First-principles data

| crystal | symmetry | case | functional | remark | formation energy [eV] |
|---|---|---|---|---|---|
| α-cristobalite BeF2 | - | neutral F vacancy (VF), Be-rich limit, 48-atom supercell | HSE06 | - | 2.18 |
| Al1 As1 In5 N5 | P1 | neutral In vacancy (VIn) (site 3 of 5), 24-site supercell, all Δμ = 0 relative to the elemental phases | mBEEF | doubtful: it includes the strain energy of another functional's geometry | 4.70 |
| La4 Sb1 Te7 | P-4m2 | neutral La vacancy (VLa) (next to 9 Te), 24-site supercell, all Δμ = 0 relative to the elemental phases | r²SCAN | - | 6.23 |
| ordered Mg0.5Cd0.5Se0.25Te0.75 | R3m | neutral Se interstitial (Se(i)), 32-site supercell, all Δμ = 0 relative to the elemental phases | PET-OMat-S (machine-learned potential) | - | 1.06 |
| Cs2 H2 Pd1 | Pnnm | neutral Cs vacancy (VCs), 30-site supercell, all Δμ = 0 relative to the elemental phases | LAK | doubtful: it includes the strain energy of another functional's geometry | 2.52 |
| La1 Mg10 Pd2 | P-1 | neutral H at an interstitial site (H(i)), 26-site supercell, all Δμ = 0 relative to the elemental phases | GAM | doubtful: it includes the strain energy of another functional's geometry | 0.19 |
| Hf2TiRh2NiAl3 | Amm2 | neutral Al vacancy (4-fold site), 27-atom cell, from the pure elements | r²SCAN | - | 3.02 |
| Al1 Cr4 W1 | F-43m | neutral W on the Cr site (WCr), 24-site supercell, all Δμ = 0 relative to the elemental phases | MACE-MPA-0 (machine-learned potential) | - | 0.95 |
| Ca2 Ge4 Ir3 Pd1 | P-4m2 | neutral Ge interstitial (Ge(i)), 30-site supercell, all Δμ = 0 relative to the elemental phases | optB86b-vdW | doubtful: it includes the strain energy of another functional's geometry | 2.21 |
| B2 N1 P1 | P-4m2 | neutral B on the P site (BP), 64-site supercell, all Δμ = 0 relative to the elemental phases | LDA | doubtful: it includes the strain energy of another functional's geometry | 1.19 |
| Ba2 Pt1 Si1 | R3m | neutral Pt on the Si site (PtSi), 28-site supercell, all Δμ = 0 relative to the elemental phases | r2SCAN+SOC | doubtful: it includes the strain energy of another functional's geometry | 0.00 |
| Co2 Ga1 Hf1 | P6_3/mmc | neutral Ga vacancy (VGa), 32-site supercell, all Δμ = 0 relative to the elemental phases | PET-OMat-S (machine-learned potential) | - | 3.00 |